Computed values

## OH-terminated α-cristobalite SiO₂(101) with 4.9 single Si-OH groups per nm², band of the O-H stretch of hydrogen-bonded OH bonded to Ge (the higher in wavenumber of 2 such; one mode per cell) at the reacting site after the step Ge-O-H* + Hf(NMe2)4 → Ge-O-Hf(NMe2)3* + HNMe2 (earlier: GeCl4 binds at O-H and loses Cl as HCl, then H2O replaces the grafted group's Cl with OH, releasing HCl (three times)), simulation cell of 1.6 nm²
GGA-PBEsol results
remark: such values missed their lab check in r2SCAN+rVV10; the product may have lower forms
ν̃_harm: 3088 cm⁻¹